When KNiO2 (potassium nickel oxide) [C2/m, No. 12] (double counting: following, kelvin: 600) is calculated with PBEsol+DMFT at 600 K, paramagnetic, the PM-phase electronic gap within DMFT is 1.5 eV, the largest long-lived local moment along one axis in paramagnetic DMFT is 1.10 μB and the largest equal-time local moment ⟨m_z²⟩^(1/2) from dynamical mean-field theory (DMFT) is 1.35 μB.
When Ba2NiRuTe6 [C2] is calculated with r2SCAN, the heat of formation is -0.96 eV/atom.